First-principles data

Compound, System, Functional, Remark, Initial-state Zn 1s binding-energy shift (relative to its element's mean in the defect-free film) [eV], Initial-state Zn 1s binding-energy shift (relative to the same atom without the defect) [eV]
a-GaZnO (Ga:Zn = 1:2), "Zn atom (bonded to 4 O; 3.96 Å from the defect) at an O vacancy (charge +2; the missing O was bonded to 1 Ga and 2 Zn; nearest metals Zn at 1.7 Å, Ga at 2.6 Å, Zn at 3.1 Å, Zn at 3.2 Å and Ga at 3.3 Å)", r2SCAN, "not checked against measurements; a learned potential made the glass; without the cell's charged background, about 0.2 eV higher per unit of positive charge; with the core hole its sign may differ", -0.24, -0.05
amorphous In-Ga-Zn oxide (In:Ga:Zn = 2:1:3), "Zn atom (bonded to 3 O; 3.80 Å from the defect) at an O vacancy holding one H (charge +1; as H on metal; the missing O was bonded to 3 In and 1 Zn; nearest metals In at 2.0 Å, In at 2.1 Å, Zn at 2.5 Å, In at 2.6 Å and Zn at 3.2 Å)", r2SCAN, "not checked against measurements; a learned potential made the glass; without the cell's charged background, about 0.2 eV higher per unit of positive charge; with the core hole its sign may differ", 1.05, 0.05
amorphous Ga-Zn oxide (Ga:Zn = 1:1), "Zn atom (bonded to 3 O; to 4 O without the defect; 3.99 Å from the defect) at an O vacancy (charge +2; the missing O was bonded to 2 Ga and 1 Zn; nearest metals Ga at 1.7 Å, Ga at 2.0 Å, Zn at 2.3 Å, Ga at 2.6 Å and Ga at 2.7 Å)", r2SCAN, "not checked against measurements; a learned potential made the glass; without the cell's charged background, about 0.2 eV higher per unit of positive charge; with the core hole its sign may differ", 0.64, 0.46
"amorphous mixed oxide of indium, gallium and zinc in the atomic proportions 1:3:6", "Zn atom (bonded to 4 O; to 5 O without the defect; 3.45 Å from the defect) at an O vacancy with one H 3.7 Å away (charge -1; as H on metal; the missing O was bonded to 1 Ga and 3 Zn; the metals nearest to the vacant site are Ga at 1.3 Å, Ga at 1.7 Å, Zn at 2.3 Å, Zn at 3.3 Å and Zn at 3.4 Å)", r2SCAN, "not checked against measurements; a learned potential made the glass; metals trap two of the electrons, and in HSE06 such forms are almost never as stable as charge +1; without the cell's charged background, about 0.2 eV higher per unit of positive charge; with the core hole its sign may differ", 0.21, 0.10
a-InZnO (In:Zn = 1:5), "Zn atom (bonded to 4 O; 3.31 Å from the defect) at an O vacancy (charge +2; the missing O was bonded to 1 In and 2 Zn; nearest metals In at 2.1 Å, Zn at 2.3 Å, Zn at 2.4 Å, Zn at 3.1 Å and Zn at 3.1 Å)", r2SCAN, "not checked against measurements; a learned potential made the glass; without the cell's charged background, about 0.2 eV higher per unit of positive charge; with the core hole its sign may differ", 0.03, -0.21
amorphous InGaZnO4, "Zn atom (bonded to 4 O; 3.32 Å from the defect) at an O vacancy with one H 4.0 Å away (charge -1; as H on metal; the missing O was bonded to 1 In, 1 Ga and 1 Zn; the metals nearest to the vacant site are Ga at 1.4 Å, In at 1.7 Å, Zn at 2.2 Å, Zn at 3.3 Å and In at 3.5 Å)", r2SCAN, "not checked against measurements; a learned potential made the glass; metals trap two of the electrons, and in HSE06 such forms are almost never as stable as charge +1; without the cell's charged background, about 0.2 eV higher per unit of positive charge; with the core hole its sign may differ", -0.38, 0.15
"amorphous mixed oxide of indium, gallium and zinc in the atomic proportions 5:1:6", "Zn atom (bonded to 4 O; 3.03 Å from the defect) at an O vacancy holding one H (charge -1; as H on metal; the missing O was bonded to 1 In, 1 Ga and 2 Zn; nearest metals Ga at 1.5 Å, Zn at 1.9 Å, In at 2.0 Å, Zn at 2.7 Å and Zn at 2.8 Å)", r2SCAN, "not checked against measurements; a learned potential made the glass; it may ionize in a larger cell; metals trap two of the electrons, and in HSE06 such forms are almost never as stable as charge +1; without the cell's charged background, about 0.2 eV higher per unit of positive charge; with the core hole its sign may differ", -0.28, 0.12
amorphous In-Zn oxide (In:Zn = 1:1), "Zn atom (bonded to 5 O; to 4 O without the defect; 3.02 Å from the defect) at an O vacancy (charge +2; the missing O was bonded to 2 In and 2 Zn; nearest metals In at 2.2 Å, Zn at 2.3 Å, Zn at 2.5 Å, In at 2.7 Å and Zn at 2.9 Å)", r2SCAN, "not checked against measurements; a learned potential made the glass; includes a lasting rearrangement of the glass; without the cell's charged background, about 0.2 eV higher per unit of positive charge; with the core hole its sign may differ", 0.13, 0.01